Calculated properties

| crystal | symmetry | system | method | remark | result |
|---|---|---|---|---|---|
| chalcopyrite N$_{2}$SiZn | - | - | PBEsol+D3(BJ) | - | hole mass (harmonic mean over directions) 1.139 m_e |
| Ag$_{2}$BeBrI$_{3}$ | #8 | - | LDA | doubtful: it includes the strain energy of another functional's geometry | formation energy -0.66 eV per atom |
| Ga2NP | Cm | - | LDA | - | density of states within about 0.4 eV of the Fermi level 0.075 states/eV per atom |
| Fe2NiGa | F-43m | - | r2SCAN-L | - | density of states within about 0.2 eV of the Fermi level 0.468 states/eV per atom; mean Fermi velocity 4.293 10⁵ m/s; spin polarisation near the Fermi level -7.54 %; largest spin moment on one atom 2.679 μB |
| Sc4SnSiO4 | Cmmm | - | PBEsol | - | transverse speed of sound in a polycrystal 2.903 km/s; elastic Debye temperature 384.1 K |
| AuHf$_{2}$Pt | #65 | - | MACE-MPA-0 (machine-learned potential) | without LO-TO splitting | highest zone-center phonon frequency 130 cm⁻¹ |
| Ge$_{3}$NbSiTi | #5 | - | HSE12+SOC | - | theoretical band gap 0.00 eV |
| GaIn$_{3}$S$_{2}$Se$_{4}$ | #1 | - | PBEsol | - | formation energy -0.52 eV per atom |
| Ba2SrLa3Ca6 | I4mm | +3% biaxial strain in the (110) plane | r2SCAN | - | volume 47.5 Å³ per atom |
| Ca2SbBr | P4/mmm | - | PBEsol | without LO-TO splitting | highest zone-center phonon frequency 204 cm⁻¹ |
| AsIn$_{4}$PSb$_{2}$ | #8 | +3.6% shear deformation between [010] and [100] | PET-OMat-S (machine-learned potential) | - | lowest optical phonon at the zone centre (negative if imaginary) 33.77 cm⁻¹ |
| BaGeIrO$_{6}$ | #149 | - | rev-vdW-DF2 | not the ground state; doubtful | volume 14.8 Å³ per atom |
| CrMnNb$_{2}$ | #225 | uniaxial [001] strain of -1% | r2SCAN | - | density of states within about 0.2 eV of the Fermi level 0.819 states/eV per atom; mean Fermi velocity 4.002 10⁵ m/s; energy relative to the unstrained cell 1.544 meV/atom; uniaxial stress, positive in tension -3.566 GPa |
| ScAlN2 | Pmmn | -1.5% uniaxial strain along [100] | DD-RSH-CAM | - | theoretical smallest direct gap 2.237 eV |
| Zr2Pt2GaSb | I-42d | - | LAK | - | theoretical smallest direct gap 1.418 eV |
| ScZnIn2 | P4/mmm | - | mBEEF | - | density of states within about 0.2 eV of the Fermi level 0.315 states/eV per atom; mean Fermi velocity 8.264 10⁵ m/s |